Simulation summary

[r2SCAN+D3(BJ)-ATM] ScAuSn (No. 186): calculated band gap E_g = 0.00 eV
[HSE] GaN (No. 187): calculated band gap E_g = 2.60 eV [observed: GaN (2H, P63mc): band gap = 3.4 eV]
[r²SCAN] cubic Laves phase LaAl2, substitutional Pb impurity at the Al site, 1 of 32 replaced: lattice parameter a = 8.164 Å, average distance from the dopant site to its 6 nearest neighbors = 3.004 Å, change in cell volume per atom = 1.153 %
[r²SCAN] BaIr4In6, (001) thin film, film thickness ~10 Å, plane indexed on the ordered lattice, Al replacing the outermost In atoms: density of electronic states g(E) within roughly 0.2 eV on either side of the Fermi level = 0.625 states/eV per atom
[GGA-PBEsol] ZrRuCoGa (F-43m), (110) surface, 4.3 Å film: work function φ = 4.13 eV
[MACE-MPA-0 (machine-learned potential)] SrRuP2O8 (No. 12): G_VRH = 37.84 GPa, VRH Young's modulus = 95.41 GPa, ν (Hill average) = 0.261
[HSE] LiBaOH (No. 129), neutral O vacancy, 32 atoms/cell: calculated width of the largest electronic gap close to E_F = 2.426 eV, calculated HOMO-LUMO gap = 0.441 eV, M_tot per cell = 0.000 Bohr magnetons, maximum spin magnetic moment on a single atom = 0.000 Bohr magnetons
[HSEsol] Rb2MgMnF6 (No. 225), substitutional Au impurity at the Mg site, 1 of 4 replaced: calculated width of the largest electronic gap close to E_F = 2.749 eV, calculated HOMO-LUMO gap = 0.000 eV, M_tot per cell = 19 Bohr magnetons, maximum spin magnetic moment on a single atom = 4.473 Bohr magnetons
[r²SCAN] Pb7S5Se2 (No. 12): calculated width of the largest electronic gap close to E_F = 0.652 eV, calculated HOMO-LUMO gap = 0.652 eV
[r²SCAN] MgAgZn2Se4 (No. 121): lattice parameter a = 5.644 Å, unit-cell edge length c = 12.25 Å
[r2SCAN+rVV10] MgCoB (No. 129), neutral Co vacancy, 24 atoms/cell: density of electronic states g(E) within roughly 0.4 eV on either side of the Fermi level = 0.297 states/eV per atom
[GGA-PBEsol] Ba2SbSnP(100) surface (No. 11), film thickness 22.1 Å: surface energy per unit area = 0.28 J/m^2